hybrid DFT (HSE06) run on W4Ir5Zn in P4/mmm, (110) surface, 7.8 Å film (remark: doubtful: it includes the strain energy of another functional's geometry) finished: γ_surf = 3.53 J/m^2
BEEF-vdW run on FeCr2S4 in C2/m finished: mean density of states in a window of roughly ±0.2 eV centred on EF = 0.732 states/eV per atom
SevenNet-0 (machine-learned potential) run on NiRhAgCu3 in I4/mmm finished: formation enthalpy = 0.07 eV per atom
MS-PBEl run on Mo4C3Si in Pmm2, gallium incorporated on the silicon sublattice, 1/4 substitution (remark: doubtful: it includes the strain energy of another functional's geometry) finished: energy of substitution = 1.24 eV